In6SnNi2Pd in Pm, No. 6 by DFT (r2SCAN) -> density of states within about 0.2 eV of the Fermi level 0.376 states/eV per atom
KHCl2 in R-3m, No. 166 by AM05 -> bulk modulus 10 GPa